Task: estimate the LAK on r²SCAN geometries result for an O atom (bonded to 2 In, 1 Ga and 1 Zn; 3.25 Å from the defect) at an O vacancy holding one H (charge +1; as H on metal; the missing O was bonded to 1 Ga and 3 Zn; nearest metals Zn at 1.8 Å, Zn at 1.9 Å, Zn at 2.6 Å, Ga at 3.0 Å and In at 3.4 Å) in am-InGaZnO4 (remark: such values missed their lab check; a learned potential made the glass).
Answer: ¹⁷O quadrupole coupling constant (C_Q) 2.19 MHz